Calculated properties

When TlNaTeSe4 (Cm) is calculated with r2SCAN, the lowest optical phonon frequency at Γ (imaginary shown as negative) is 24.18 1/cm.

We ran optPBE-vdW on In3Nb5 (Cmmm) and found that its D(E) averaged from about 0.2 eV below to about 0.2 eV above EF is 0.670 states/eV per atom.

We ran r2SCAN on Si2CN4 (Aea2) (uniaxial strain ∥ [100]: +2.4%) and found that its cell volume per atom is 13.4 Å³ per atom.

When SnGaSe3 (P-31m) (under biaxial strain of +0.75% in the (0001) plane) is calculated with r²SCAN+rVV10, the energy relative to the unstrained structure is 1.196 meV per atom and the mean biaxial stress (tension positive) is 0.998 GPa.

When In5AlP6 (P-31m) is calculated with PBEsol, the cell volume per atom is 19.9 Å³ per atom.

When Au4HfY (P4/mmm) is calculated with PBEsol (remark: without LO-TO splitting), the maximum zone-center phonon frequency (no LO-TO splitting) is 185 1/cm.

When Ru5TaSi4 (P4/mmm) (external pressure of 8 GPa) is calculated with PBEsol, the cell volume per atom is 12.6 Å³ per atom.

When Sc4CaSrO8 (F-43m) (under biaxial strain of +1.5% in the (110) plane) is calculated with PET-OMat-S (machine-learned potential), the energy relative to the unstrained structure is 3.980 meV per atom and the mean biaxial stress (tension positive) is 3.155 GPa.

When Hf5BN4 (I4/m) (external pressure of 3 GPa) is calculated with HSEsol, the D(E) averaged from about 0.2 eV below to about 0.2 eV above EF is 0.207 states/eV per atom.

We ran r2SCAN on AlInNb2O8 (Cm) (remark: doubtful) and found that its average electron effective mass is 2.07 m0.

When AlGa2ScO6 (R-3) is calculated with MACE-MPA-0 (machine-learned potential), the elastic tensor component C44 is 68.59 GPa, the isotropic Poisson ratio (VRH) is 0.264, the vL (polycrystal) is 7.646 km/s, the vt (polycrystal) is 4.330 km/s and the Debye temperature from elastic constants is 654.0 K.

When BiLiNa2 (P6_3/mmc) (with the lattice vectors of Na2LiSb) is calculated with PBEsol, the average nearest-neighbour interatomic distance is 3.010 Å and the ⟨d⟩ from the Bi site to its 11 NNs is 3.146 Å.

We ran HSE06+D3 on CaO4Br2 (Ccce) (remark: without LO-TO splitting) and found that its maximum zone-center phonon frequency (no LO-TO splitting) is 790 1/cm.

We ran r²SCAN+D3(BJ)-ATM on Zn2La4SrBaO10 (I422) and found that its average electron effective mass is 0.89 m0.

When CdGa2GeO6 (P-3m1) is calculated with HSE06+D3(BJ), the calculated minimum direct band gap is 0.800 eV.

We ran HISS+SOC on LaPdZnGe2 (I-4m2) and found that its D(E) averaged from about 0.2 eV below to about 0.2 eV above EF is 0.181 states/eV per atom.